formula & space group & case & theory & out-of-plane strain ε$_⊥$ for the (110) orientation [%] \\
\hline
LaAg$_2$Al$_2$ & No. 139 & ε$_{biax}$ = -1.5% in the (110) plane & r2SCAN & 1.746 \\
LaPdZnGe$_2$ & No. 119 & ε$_{biax}$ = -1% in the (110) plane & r2SCAN & 0.958 \\
CdSb2 & I4122 & -0.75% biaxial strain in the (110) plane & r2SCAN & 0.420 \\
AgBiOSe & No. 129 & ε$_{biax}$ = +3% in the (110) plane & HSE06 & -1.742 \\
K$_2$MgGeSe$_4$ & No. 121 & ε$_{biax}$ = +3.6% in the (110) plane & r2SCAN & -2.313 \\
L-Mg$_2$NF & - & ε$_{biax}$ = +1% in the (110) plane & PBEsol & -0.367 \\
AgGa$_3$As$_2$Se$_2$ & No. 115 & ε$_{biax}$ = +2.4% in the (110) plane & HSE06 & -2.561 \\
LaCu$_2$Zn$_2$ & No. 139 & ε$_{biax}$ = +3% in the (110) plane & r2SCAN & -4.739 \\